Within GW (G0W0@HSE06), Ga2AlInAs3Sb (Cm) (+2% biaxial strain in the (100) plane, other dimensions held) is found to have a calculated energy band gap of 0.8 eV.